In2V2O7 (Cm) / hybrid DFT (HSE06) / largest unsigned sphere-projected magnetic moment among vanadium sites: 0.79 Bohr magnetons
C17H15N3O3 (Cc) / hybrid DFT (HSE06) / computed energy gap: 3.07 eV
Ba3P6O6N8 (P-3) / DFT (r2SCAN) / average QTAIM atomic volume of Ba: 23.7 Å³ / average QTAIM atomic volume of P: 3.2 Å³ / average QTAIM atomic volume of O: 15.2 Å³ / average QTAIM atomic volume of N: 15.0 Å³
Ga12Pd6Ca (R-3m) / DFT (r2SCAN) / product of resistivity and electron mean free path along the least favourable axis: 36.7 ×10⁻¹⁶ Ω m²
SrEr2O4 (Pnma) / hybrid DFT (HSE06) (remark: 4f levels left out) / computed smallest direct band-gap energy Eg,dir: 5.33 eV
Rb2Zn3PtF12 (R-3m) / DFT (r2SCAN) / Zn quadrupolar coupling constant CQ (absolute value): 25.3 MHz / maximum zinc nuclear quadrupole resonance (NQR) frequency: 7.54 MHz
MgNbRu2 (P4/mmm) / DFT (r2SCAN) / EFG tensor eigenvalue Vzz for Mg: 0.02 ×10²¹ V/m² / EFG tensor eigenvalue Vzz for Nb: -2.19 ×10²¹ V/m² / Nb-site field-gradient asymmetry parameter: 0.00 / Nb quadrupolar coupling constant CQ (absolute value): 17.0 MHz / maximum niobium nuclear quadrupole resonance (NQR) frequency: 2.83 MHz / EFG tensor eigenvalue Vzz for Ru: -5.65 ×10²¹ V/m²
Al3AuHf2 (R-3m) / DFT (r2SCAN) / elastic modulus c11: 262 GPa / elastic modulus c12: 69.9 GPa / elastic modulus c13: 82.3 GPa / elastic modulus c33: 284 GPa / elastic modulus c44: 93.7 GPa / elastic modulus c14: -3.8 GPa
GaCu3Te4 (Pmn21) / r2SCAN+rVV10 / average net Bader charge per Cu atom: 0.21 e / average net Bader charge per Ga atom: 0.64 e / average net Bader charge per Te atom: -0.32 e
Ni5CuGe3 (P63/mcm) / DFT (r2SCAN) / atomic volume: 11.7 Å3/atom
ThSe2Br2 (C2/m) / r2SCAN+rVV10 / me* along [10−1]: 0.24 m0 / me* along [101]: 2.7 m0 / electron effective mass along b: 6.8 m0
TaNaRbCl6 (P-31c) / r2SCAN+rVV10 / EFG tensor eigenvalue Vzz for Cl: 9.26 ×10²¹ V/m² / Cl-site field-gradient asymmetry parameter: 0.44 / Cl quadrupolar coupling constant CQ (absolute value): 18.3 MHz / maximum chlorine nuclear quadrupole resonance (NQR) frequency: 9.43 MHz
Sc6PS5 (C2/m) / DFT (r2SCAN) / nearest-neighbour Sc–P distance: 2.54 Å / nearest-neighbour Sc–S distance: 2.61 Å
Rh2Hf2La (I4/mmm) / DFT (r2SCAN) / average QTAIM atomic volume of La: 23.7 Å³ / average QTAIM atomic volume of Hf: 16.3 Å³ / average QTAIM atomic volume of Rh: 27.6 Å³
CaGaSn2 (P4/mmm) / DFT (r2SCAN) / average QTAIM atomic volume of Ca: 14.0 Å³ / average QTAIM atomic volume of Ga: 24.4 Å³ / average QTAIM atomic volume of Sn: 29.9 Å³
ZrTi2O6 (P1) / DFT (r2SCAN) / elastic modulus c44: 49.4 GPa / elastic modulus c55: 100 GPa / elastic modulus c66: 64.7 GPa / elastic modulus c14: -4.0 GPa / elastic modulus c15: 5.7 GPa / elastic modulus c16: 0.6 GPa